Computed values

- KSrSb2O6 in Fm-3m: r2SCAN meta-GGA width of the clear window above the lowest plasmon 2.16 eV, width of the hyperbolic range of photon energy 0.00 eV, chroma C* 88, lightness L* 50, redness a* 64, yellowness b* 61
- Ba2HfS4 (barium hafnium sulfide) in I4/mmm: r2SCAN+rVV10 (remark: without LO-TO splitting) highest zone-center phonon frequency 370 cm-1
- Cs2Rb2(N3)3Cl in Pn-3: r2SCAN meta-GGA bulk modulus 19 GPa
- Y2WO6 (yttrium tungsten oxide) in P212121: r2SCAN+rVV10 density 6.56 g/cm³, energy above competing phases 22 meV/atom, cohesive energy 7.15 eV/atom; vs lab value: Y2WO6 (P21/m): density 6630 kg/m³
- MgPtIn in F-43m, wavelength: 633, thickness: 10: PBEsol, for the best-conducting or the mean polarisation (remark: above a zero of ε1 at 3.57 eV that is too damped to count) energy of the lowest plasmon for the best-conducting or the mean polarisation 6.55 eV
- Ra2ZnF6 (radium zinc fluoride) in Fm-3m: r2SCAN meta-GGA static dielectric constant 13.7
- Rb2KTlCl4 (rubidium potassium thallium chloride) in R-3m: r2SCAN+rVV10 density 4.12 g/cm³, energy above competing phases 13 meV/atom, cohesive energy 3.28 eV/atom
- K2LaBrF4 in P4/mmm: DFT (PBEsol) net magnetic moment 0.00 μB/atom